Calculations on an ordered monolayer of the carboxylic acid C7H5F9O2 (R-COOH → RCOO* + ½ H2, R = 1H,1H,2H,2H-perfluorohexyl) on bare Ag(111) with BEEF-vdW on rev-vdW-DF2 geometries (remark: not checked against measurements; a small difference, which magnifies errors) yield a reaction energy per added molecule (on going from 2.32 to 2.78 per nm², negative if favourable) of -1.0 eV and a reaction energy per added molecule (on going from 2.78 to 3.47 per nm², negative if favourable) of -0.7 eV. With r²SCAN+rVV10 on rev-vdW-DF2 geometries, we obtain for an ordered monolayer of the silanetriol C7H10O3Si (O-H* + R-Si(OH)3 → O-Si(OH)2R* + H2O, R = benzyl) on α-quartz SiO<sub>2</sub>(0001) with a surface concentration of geminal silanols of 9.7 × 10¹⁴ cm⁻² (remark: not checked against measurements; the silanes aren't cross-linked; a small difference, which magnifies errors; at one density or more, includes a rearrangement of the surface) a reaction energy per added molecule (on going from 3.25 to 4.87 per nm², negative if favourable) of -0.8 eV.